Computed values

monoclinic SrLaMgReO6 [P21, monoclinic] was studied in r²SCAN, where its formation energy from the elements equals -2.85 eV atom⁻¹.